Simulation summary

rhombohedral As<sub>2</sub>BeK<sub>2</sub>Rb<sub>2</sub> (R-3m) / r²SCAN+rVV10 / distance between the nearest beryllium and arsenic atoms 2.07 Å / distance between the nearest potassium and arsenic atoms 3.44 Å / distance between the nearest rubidium and arsenic atoms 3.49 Å
monoclinic Cs<sub>2</sub>F<sub>10</sub>H<sub>4</sub>Pt (P2<sub>1</sub>/c) / r2SCAN meta-GGA / distance between the nearest hydrogen and fluorine atoms 0.96 Å / distance between the nearest platinum and fluorine atoms 1.94 Å / distance between the nearest cesium and fluorine atoms 3.09 Å
triclinic (C<sub>6</sub>H<sub>10</sub>N<sub>2</sub>)Br<sub>2</sub> (P-1) / r²SCAN+rVV10 / distance between the nearest hydrogen and nitrogen atoms 1.04 Å / distance between the nearest carbon and hydrogen atoms 1.08 Å / C–C nearest-neighbor distance 1.39 Å / distance between the nearest hydrogen and bromine atoms 2.27 Å
NiS (P63/m) / r2SCAN meta-GGA / distance between the nearest nickel and sulfur atoms 2.13 Å
cubic AlMg<sub>6</sub>O<sub>8</sub> (Fm-3m) / r2SCAN meta-GGA / distance between the nearest aluminum and oxygen atoms 1.91 Å / distance between the nearest magnesium and oxygen atoms 2.09 Å
rhombohedral Ni<sub>7</sub>P<sub>3</sub> (R-3) / r2SCAN meta-GGA / distance between the nearest nickel and phosphorus atoms 2.12 Å
Cs2VSe2S (C2/m) / r²SCAN+rVV10 / distance between the nearest vanadium and sulfur atoms 2.23 Å / distance between the nearest vanadium and selenium atoms 2.27 Å / distance between the nearest cesium and selenium atoms 3.56 Å
monoclinic Br<sub>3</sub>FRb<sub>4</sub> (P2/c) / r²SCAN+rVV10 / distance between the nearest rubidium and fluorine atoms 2.95 Å / distance between the nearest rubidium and bromine atoms 3.25 Å
tetragonal Cl<sub>4</sub>Cs<sub>2</sub>IrO<sub>2</sub> (I4/mmm) / r²SCAN+rVV10 / distance between the nearest iridium and oxygen atoms 1.79 Å / distance between the nearest iridium and chlorine atoms 2.37 Å / distance between the nearest cesium and chlorine atoms 3.53 Å
orthorhombic AgCl<sub>4</sub>I<sub>2</sub> (Imm2) / r²SCAN+rVV10 / distance between the nearest iodine and chlorine atoms 2.47 Å / distance between the nearest silver and chlorine atoms 2.48 Å
tetragonal As<sub>3</sub>Ca<sub>2</sub>Mg<sub>5</sub>N<sub>2</sub> (I4/mmm) / r2SCAN meta-GGA / distance between the nearest magnesium and nitrogen atoms 2.08 Å / distance between the nearest calcium and nitrogen atoms 2.50 Å / distance between the nearest magnesium and arsenic atoms 2.90 Å
MgCu5In7 (Imm2) / r2SCAN meta-GGA / Cu–Cu nearest-neighbor distance 2.58 Å / distance between the nearest copper and indium atoms 2.72 Å / distance between the nearest magnesium and indium atoms 2.80 Å
triclinic C<sub>11</sub>H<sub>12</sub>N<sub>2</sub>O<sub>3</sub>S (P-1) / r²SCAN+rVV10 / distance between the nearest hydrogen and oxygen atoms 1.00 Å / distance between the nearest hydrogen and nitrogen atoms 1.01 Å / distance between the nearest carbon and hydrogen atoms 1.08 Å / distance between the nearest carbon and oxygen atoms 1.21 Å / distance between the nearest carbon and nitrogen atoms 1.33 Å / C–C nearest-neighbor distance 1.39 Å
monoclinic Bi<sub>4</sub>Pt (C2/c) / r²SCAN+rVV10 / distance between the nearest platinum and bismuth atoms 2.74 Å
CdGaBr5 (C2/c) / r²SCAN+rVV10 / distance between the nearest gallium and bromine atoms 2.33 Å / distance between the nearest cadmium and bromine atoms 2.66 Å
monoclinic ClPmS (P2<sub>1</sub>/c) / r²SCAN+rVV10 / distance between the nearest promethium and sulfur atoms 2.78 Å / distance between the nearest promethium and chlorine atoms 2.86 Å
rhombohedral AgCl<sub>6</sub>Li<sub>2</sub>Rh (R3) / r2SCAN meta-GGA / distance between the nearest rhodium and chlorine atoms 2.35 Å / distance between the nearest lithium and chlorine atoms 2.50 Å / distance between the nearest silver and chlorine atoms 2.63 Å
chantalite (Al<sub>2</sub>CaH<sub>4</sub>O<sub>8</sub>Si) / r2SCAN meta-GGA / distance between the nearest hydrogen and oxygen atoms 0.96 Å / distance between the nearest silicon and oxygen atoms 1.64 Å / distance between the nearest aluminum and oxygen atoms 1.86 Å / distance between the nearest calcium and oxygen atoms 2.39 Å
orthorhombic InLa (Pmma) / r2SCAN meta-GGA / In–In nearest-neighbor distance 3.29 Å / distance between the nearest lanthanum and indium atoms 3.40 Å
hexagonal NbRuSn (P-62m) / r2SCAN meta-GGA / distance between the nearest ruthenium and tin atoms 2.71 Å / distance between the nearest niobium and ruthenium atoms 2.84 Å
trigonal CrLaMoO<sub>6</sub> (P-31c) / r²SCAN+U / distance between the nearest molybdenum and oxygen atoms 1.92 Å / distance between the nearest chromium and oxygen atoms 1.97 Å / distance between the nearest lanthanum and oxygen atoms 2.45 Å
cubic GeMo<sub>6</sub>Pt (Pm-3) / r2SCAN meta-GGA / Mo–Mo nearest-neighbor distance 2.44 Å / distance between the nearest molybdenum and germanium atoms 2.76 Å / distance between the nearest molybdenum and platinum atoms 2.78 Å
LiHg3 (P63/mmc) / r2SCAN meta-GGA / distance between the nearest lithium and mercury atoms 3.01 Å
tetragonal BaNa<sub>2</sub>O<sub>7</sub>Ta<sub>2</sub> (I4/mmm) / r2SCAN meta-GGA / distance between the nearest tantalum and oxygen atoms 1.83 Å / distance between the nearest sodium and oxygen atoms 2.25 Å / distance between the nearest barium and oxygen atoms 2.82 Å
rhombohedral Cl<sub>6</sub>MgSrTl<sub>2</sub> (R-3) / r²SCAN+rVV10 / distance between the nearest magnesium and chlorine atoms 2.49 Å / distance between the nearest strontium and chlorine atoms 2.84 Å / distance between the nearest thallium and chlorine atoms 3.19 Å
Rb3Ac3NpSe8 (R-3m) / r²SCAN+rVV10 / distance between the nearest neptunium and selenium atoms 2.87 Å / distance between the nearest actinium and selenium atoms 3.10 Å / distance between the nearest rubidium and selenium atoms 3.47 Å
Li3Y2AlS6 (C2/m) / r2SCAN meta-GGA / distance between the nearest aluminum and sulfur atoms 2.47 Å / distance between the nearest lithium and sulfur atoms 2.55 Å / distance between the nearest yttrium and sulfur atoms 2.71 Å
orthorhombic ordered Ta<sub>1.5</sub>Nb<sub>1.5</sub>W (Pmmm) / r2SCAN meta-GGA / Nb–Nb nearest-neighbor distance 2.81 Å / distance between the nearest tantalum and niobium atoms 2.82 Å / distance between the nearest tantalum and tungsten atoms 2.82 Å
trigonal Au<sub>2</sub>MgZn<sub>2</sub>Zr (P-3m1) / r2SCAN meta-GGA / distance between the nearest gold and zinc atoms 2.57 Å / distance between the nearest magnesium and zinc atoms 2.97 Å / distance between the nearest zirconium and gold atoms 2.97 Å
parapierrotite (S<sub>8</sub>Sb<sub>5</sub>Tl) / r²SCAN+rVV10 / distance between the nearest antimony and sulfur atoms 2.42 Å / distance between the nearest thallium and sulfur atoms 3.13 Å
orthorhombic In<sub>3</sub>La<sub>2</sub>Pd (Pmm2) / r2SCAN meta-GGA / distance between the nearest palladium and indium atoms 2.76 Å / In–In nearest-neighbor distance 2.87 Å / distance between the nearest lanthanum and palladium atoms 3.24 Å / distance between the nearest lanthanum and indium atoms 3.27 Å
Ba2Rh3O8 (C2/m) / r2SCAN meta-GGA / distance between the nearest rhodium and oxygen atoms 1.97 Å / distance between the nearest barium and oxygen atoms 2.53 Å